First-principles data

Formula  Symmetry  Theory  κ_L along the highest-κ direction at room temperature (r2SCAN, BTE) [W m⁻¹ K⁻¹]
BiAlTeO6  P312  DFT (r2SCAN)  7.42
ferrielectric CIPS  -  r2SCAN+rVV10  3.80
zincblende gallium phosphide  -  DFT (r2SCAN)  102.25
HgZn2Te3  Cc  DFT (r2SCAN)  1.97